Calculated properties

- In₂Al₂P₃Sb (R3m, #160), -3% biaxial strain in (11-20), no Poisson relaxation: LDA calculated bandgap energy 0.00 eV
- CrV₂CN₂ (Fmmm, #69), -0.5% (001) biaxial strain: HSE06 calculated bandgap energy 0.00 eV
- AgCuHgGeTe₄ (I-4, #82), under uniaxial strain of +1.6% in the [110] direction, other dimensions fixed: HSE06 calculated bandgap energy 0.16 eV
- Zr₂VNi₃ (R-3m, #166): LDA calculated bandgap energy 0.00 eV
- InGa4N4Sb (Cm): r2SCAN calculated bandgap energy 0.00 eV
- Hf₂Zr₂SSe₇ (P3m1, #156), +3% biaxial strain in (0001), no Poisson relaxation: r2SCAN+rVV10 calculated bandgap energy 0.85 eV
- Ca₂Se₃ (P-1, #2), lattice parameters set to Ba₂Se₃ values: HSE06 calculated bandgap energy 1.57 eV
- CuMnGaS₃ (P1, #1), up-up-down-down spin configuration: TPSSh calculated bandgap energy 1.35 eV